{"compound": "the gas-phase dissociation Fe(C2H4)(CO)4 → Fe(C2H4)(CO)3 + CO", "method": "B2GP-PLYP-D3(BJ)//ωB97X-D3(BJ)", "remark": "not checked against measurements; the double hybrid and the other functionals disagree; a ground state's spin is unsure; spin-contaminated", "bond cleavage energy at 0 K [eV]": 3.40}
{"compound": "SiO2(101) (α-cristobalite) with 4.9 F nm⁻²", "system": "etch step (*O)3SiF + F(g) → (*O)2SiF2 + *O• (F• breaking the Si-O back bond, from the Si side), simulation cell with a 1.63 nm² cross-section parallel to the surface", "method": "ωB97M-V//r2SCAN+rVV10 with a CCSD(T) cluster correction", "remark": "not checked against measurements", "adsorption energy of the reactant in the initial state, negative when bound [eV]": 0.05, "E(product) − E(separated reactants) [eV]": -0.74}